Simulation summary

silylation channel of the gas-phase SiH3N(CH3)2 + SiHCl3 reaction leading to CH3N(CH3)SiH2SiCl3 + H2 / CCSD(T)//ωB97X-D3(BJ) (remark: not checked against measurements) / activation enthalpy at 298 K (from separated reactants, singlet path): 225.8 kJ/mol
a-In–Ga–Zn–O with cation ratio In:Ga:Zn = 4:1:1, O atom (neighbours Ga at 1.83 Å (which has 5 O), In at 2.09 Å (6 O), In at 2.18 Å (5 O)), sample 3, generated by quenching, no defect introduced / r2SCAN ΔSCF (remark: not checked against measurements; a learned potential made the glass) / core-level O 1s binding-energy shift (relative to its element's mean in the defect-free film): -0.28 eV
a-In–Ga–Zn–O with cation ratio In:Ga:Zn = 1:4:1, O atom (bonded to 3 Ga; 2.76 Å from the defect) at interstitial H (charge -1; as H on metal; nearest metals Ga at 1.6 Å, Ga at 2.5 Å, In at 2.7 Å, Ga at 2.9 Å and Ga at 3.4 Å) / HSE06 on r2SCAN geometries (remark: such values missed their lab check; a learned potential made the glass; usually not the lowest form at this charge) / quadrupole coupling C_Q of ¹⁷O: 5.01 MHz
amorphous indium gallium oxide (In:Ga = 1:1 in atomic ratio) with interstitial chlorine, charge -1, as a chloride ion, with Cl bonded to Ga at 2.40 Å, Ga at 2.57 Å, In at 2.60 Å / r²SCAN (remark: a learned potential made the glass) / highest harmonic wavenumber of the defect's atoms, with the host held: 283 cm-1 / Bader charge of that Cl: -0.66 e
unsupported (101) nanosheet comprising 8 cationic layers of orthorhombic Pca21-HfO2, polar axis c, in-plane lattice relaxed, with areas as cut, with 1 × (OH⁻ added on the positive face and H⁺ added on the negative face) per 36 Å² cell / LDA on r2SCAN+rVV10 geometries (remark: not checked against measurements) / surface energy (mean of both faces, relative to the crystal and free H2O at 0 K): 1.28 J/m² / energy relative to the bulk monoclinic (P21/c) phase and free H2O at 0 K: 411.5 meV per cation / energy of the crystal that it was cut from relative to the bulk monoclinic (P21/c) phase: 48.6 meV per cation
monoclinic (P21/c) ZrO2 with Ba on 3.12% of the cation sites and compensating vacancies on 1.56% of the O sites, clamped to the polar phase's (001) plane at -1% biaxial strain, in its own lowest orientation, one quasi-random Zr31BaO63 cell / r²SCAN (remark: not checked against measurements) / mean static permittivity (at fixed strain): 20.0 / static permittivity normal to the film (at fixed strain, with its long axis along the film's normal and its twofold axis in the film's plane): 17.1 / mean optical permittivity: 4.86 / lowest principal static permittivity (at fixed strain): 16.7 / middle principal static permittivity (at fixed strain): 21.6 / highest principal static permittivity (at fixed strain): 21.7
carbon ingress at the (110) face of rhodium, carbon at 1.6 atoms per nm², moving from its lowest energy minimum at depths up to 2.15 Å to its lowest at depths of 2.15 to 4.3 Å / RPBE + harmonic transition-state theory on rescaled rev-vdW-DF2 geometries and vibrations / log10 of the rate constant in s⁻¹ (200 °C): -6.9 / log10 of the rate constant in s⁻¹ (300 °C): -3.4 / log10 of the rate constant in s⁻¹ (400 °C): -1.0
the reaction CH2CO* → CH2* + CO* on Ru(10-15) / optB88-vdW//rev-vdW-DF2 (remark: not checked against measurements) / reaction energy (each species adsorbed separately): -0.43 eV
a-In–Ga–Zn–O with cation ratio In:Ga:Zn = 1:3:2, Zn atom (neighbours O at 1.86 and 1.89 Å; nearest metal Ga at 2.79 Å; 1.39 Å from the defect) at an O vacancy holding one H (charge 0; as H on metal; the missing O was bonded to 2 Ga and 1 Zn; nearest metals Zn at 1.4 Å, Ga at 1.9 Å, Ga at 2.3 Å, Zn at 3.1 Å and Zn at 3.7 Å) / HSE06 on r2SCAN geometries (remark: not checked against measurements; a learned potential made the glass; the isotropic part lacks core polarization; this form is never the stable one in HSE06) / isotropic ⁶⁷Zn hyperfine coupling: 184 MHz / principal ⁶⁷Zn hyperfine value (smallest in size): 170 MHz / principal ⁶⁷Zn hyperfine value (middle in size): 177 MHz / principal ⁶⁷Zn hyperfine value (largest in size): 204 MHz
pair of neutral Tc and La atoms in vacuum, lowest electronic state found, interaction energy divided by the bare nuclear Coulomb repulsion / scalar-relativistic r2SCAN (remark: not checked against measurements) / screening function (0.8 Å apart): 0.0147 / screening function (0.9 Å apart): 0.0104 / screening function (1 Å apart): 0.00718
Cu3Au-type Ir3Ta, r²SCAN geometry / r2SCAN + spin-orbit coupling / mean Fermi velocity: 7.50 ×10⁵ m/s
gas-phase dissociative ionization e⁻ + MoCl3(NEt2) → MoCl2(NEt2)⁺ (rearranged) + Cl + 2 e⁻ / ωB97M-V//ωB97X-D3(BJ) (remark: not checked against measurements) / thermochemical threshold energy at 0 K: 11.00 eV
amorphous InGaZnO4 (cooled at 3 K/ps), Ga atom (with a share of the trapped electrons; neighbours O at 1.86, 1.89 and 1.92 Å; nearest metal Zn at 2.69 Å; 1.62 Å from the defect) at an O vacancy (charge 0; the missing O was bonded to 1 Ga and 3 Zn; nearest metals Ga at 1.6 Å, Zn at 1.8 Å, Zn at 1.8 Å, Zn at 3.1 Å and Ga at 3.4 Å) / r2SCAN ΔSCF (remark: not checked against measurements; a learned potential made the glass) / core-level Ga 2p binding-energy shift (relative to its element's mean in the defect-free film): -0.50 eV
gas-phase electron-impact dissociative ionization e + C2F6 → CF3⁺ + CF3 + 2e, parent molecule: hexafluoroethane / PBE0-D3(BJ)//ωB97X-D3(BJ) / thermochemical threshold energy at 0 K: 12.98 eV
gas-phase dissociation RhCp(CO)(OH2) → Rh(CO)(OH2) + Cp / PBE0-D3(BJ)//ωB97X-D3(BJ) (remark: not checked against measurements) / bond dissociation energy at 0 K: 2.79 eV
intermediate of the gas-phase ligand exchange Cu(iPr-amd) + AlCl3 → CuCl + Al(iPr-amd)Cl2, singlet, with both the old and the new bonds; iPr-amd: N,N'-diisopropylacetamidinate / ωB97X-D3(BJ) / entropy at 298 K and 1 bar relative to the separated reactants: -199.7 J/(mol K) / total Hirshfeld charge on the first reactant's atoms: 0.30 e
H2Se adsorbed on bare Cu(111), coverage 1.14 per nm², intact / rev-vdW-DF2 (remark: the same calculation in r2SCAN+rVV10 missed its lab check) / adsorption energy (negative if bound): -0.52 eV
Si, nearest-neighbor B_{Si}–Co_{i} pair, charge 0, spin 1, about C3v symmetry, nucleus: B with 4 Si at 2.09 to 2.15 Å and 1 Co at 2.17 Å, part of the defect, 2.17 Å from the atom with the most spin / DD-PBE0 on HSE06 geometries / isotropic ¹¹B hyperfine coupling a: 0.94 MHz / axial ¹¹B hyperfine coupling b (A∥ = a + 2b): 0.12 MHz / quadrupole coupling eQVzz/h of ¹¹B: -0.52 MHz / net spin on the atom (in its Voronoi cell): 0.079 electrons
bare W(110), HfCl4 adsorbed on a full inhibitor layer of pyrrole (bound by pyrrole → C4H4N* + ½ H2; 4.7 per nm²), 1.48 nm² cell / optB88-vdW//r2SCAN+rVV10 (remark: not checked against measurements) / molecular adsorption energy (negative if bound): -0.76 eV
Al2BaSi2 [I4/mmm], r²SCAN geometry / r2SCAN + spin-orbit coupling + Boltzmann transport with a constant mean free path (remark: the same calculation in r2SCAN missed its lab check; a component's sign depends on the scattering that is assumed) / ordinary weak-field Hall coefficient at 295 K (negative if electron-like) (field along a): 13.6 ×10⁻¹⁰ m³/C / ordinary weak-field Hall coefficient at 295 K (negative if electron-like) (field along c): 0.183 ×10⁻¹⁰ m³/C / ordinary weak-field Hall coefficient at 295 K (negative if electron-like) (averaged over directions): 9.13 ×10⁻¹⁰ m³/C
rock salt ZrN [Fm-3m], point defect Sb_{Zr} / r²SCAN (remark: not checked against measurements) / relaxation volume: 5.4 Å³ / slope of the formation energy with tensile biaxial strain in the (001) plane: -140 meV/% / slope of the formation energy with tensile strain under uniaxial stress along [100]: -58 meV/%
gaseous GeF4, name: germanium tetrafluoride / ωB97M-V//ωB97X-D3(BJ) / change in the cation's energy on relaxing from the neutral's geometry: -1.03 eV / change in the anion's energy on relaxing from the neutral's geometry: -1.25 eV
a C dangling bond (backed by three Si) near the interface of SiO2 on the polar faces of 4H-SiC, 0.8 Å into the 4H-SiC from interface 2, the C face, (000-1), of 4H-SiC against SiO2, total charge 0, reaction: C-H + H′2 → C-H′ + HH′ / r2SCAN+rVV10 (remark: one path at one site in one model; the same calculation in HSE06 missed its lab check) / energy of the initial state relative to the neutral passivated site alone and H2 in the gas: -0.08 eV / energy of the transition state relative to the neutral passivated site alone and H2 in the gas: 3.28 eV / energy of the final state relative to the neutral passivated site alone and H2 in the gas: -0.02 eV
Si(SiH3)(SnH3)(OH)-H in aqueous solution, before reaction begins at the bond denoted by the dash / ωB97M-V/SMD//B3LYP-D4 / Si-H Wiberg bond order (bond to the leaving group): 0.93 / intrinsic atomic orbital charge on the central Si: 0.63 e / intrinsic atomic orbital charge on the leaving H: -0.14 e / HOMO energy: -8.923 eV / LUMO energy (may be a diffuse state): 0.758 eV
tetragonal (P42/nmc) Hf0.5Zr0.5O2 with Ga on 6.25% of the cation sites and compensating vacancies on 1.56% of the O sites, clamped to the polar phase's (111) plane at -1% biaxial strain, in its own lowest orientation, one quasi-random Hf15Zr15Ga2O63 cell / r2SCAN+rVV10 (remark: this method missed its lab check; the tetragonal cell is distorted, and is tetragonal only on average) / energy relative to the polar Pca21 film: 3.2 meV per formula unit
amorphous SiO2 surface bearing 4.1 OH groups per nm², reaction O-H* + ZrCl4 → O-ZrCl3* + HCl, lateral cell area 1.45 nm², under 10 Pa of gas / transition-state theory on ωB97M-V//r2SCAN+rVV10 (remark: r2SCAN+rVV10 missed its lab check on sticking probabilities; one patch of a glass that a learned potential made; the slab has a lower form) / log10 of the net rate per site in s⁻¹, ignoring competing reactions (150 °C): 4.2 / log10 of the net rate per site in s⁻¹, ignoring competing reactions (250 °C): 4.2 / log10 of the net rate per site in s⁻¹, ignoring competing reactions (350 °C): 4.1 / log10 of the net rate per site in s⁻¹, ignoring competing reactions (450 °C): 3.9
amorphous Ga-Zn oxide (Ga:Zn = 5:1), Zn atom (bonded to 4 O; 2.92 Å from the defect) at an O vacancy holding two H (charge +2; as one H on metal and a hydroxyl; the missing O was bonded to 2 Ga and 2 Zn; nearest metals Ga at 1.8 Å, Zn at 2.2 Å, Ga at 2.3 Å, Zn at 2.5 Å and Ga at 3.2 Å) / r²SCAN (remark: not checked against measurements; a learned potential made the glass; without the cell's charged background, about 0.2 eV higher per unit of positive charge; with the core hole its sign may differ) / initial-state Zn 1s binding-energy shift (relative to its element's mean in the defect-free film): -0.32 eV / initial-state Zn 1s binding-energy shift (relative to the same atom without the defect): 0.16 eV
Nb2N [P-31m], vacancy-mediated migration of tungsten, substitutional on the Nb site, paired with V_Nb / r²SCAN (remark: not checked against measurements; activation energies built on it missed their lab check) / migration barrier (within the (001) plane): 3.62 eV / upper bound on the migration barrier (in all three dimensions): 3.74 eV / top of the highest hop in which the guest moves (above the lowest guest-vacancy pair): 3.62 eV
Ru(cyclo[C(CHCH3)CHCHCHCH])(EtCp) adsorbed on Ru/Si-terminated CsCl-type RuSi(110) / optB88-vdW//rev-vdW-DF2 (remark: the same calculation in rev-vdW-DF2 missed its lab check) / formation energy (against Ru(s), CH4(g) and H2(g)): 13.66 eV
bare (110) face of molybdenum, reaction MoOF4 → MoOF3* + F*, lateral cell area 1.12 nm², under 10 Pa of gas / transition-state theory on rev-vdW-DF2//r2SCAN+rVV10 (remark: this method missed its lab check on sticking probabilities; an upper limit; no saddle was found) / log10 of the reaction probability per collision (250 °C): 0.0
anatase TiO2 [I4_1/amd], vanadium replacing titanium, minimum-energy configuration at every charge state / HSE06 (remark: the supercell may bias an open shell's anisotropy; not checked against measurements) / lowest principal value of the elastic dipole (positive if it expands the crystal) (charge 0): -3.0 eV / middle principal value of the elastic dipole (positive if it expands the crystal) (charge 0): -1.2 eV / highest principal value of the elastic dipole (positive if it expands the crystal) (charge 0): 0.5 eV
non-crystalline In-Zn oxide of metal composition In:Zn = 1:3, O atom (bonded to 1 In and 3 Zn at 1.92 to 2.24 Å), sample 3, generated by quenching, no defect introduced / r²SCAN (remark: such values missed their lab check; a learned potential made the glass) / quadrupole coupling C_Q of ¹⁷O: 2.60 MHz / field-gradient asymmetry η: 0.81